Ni3Cu2Sb6 (space group P-3m1, #164); DFT (r2SCAN); average volume per atom: 19 Å³ per atom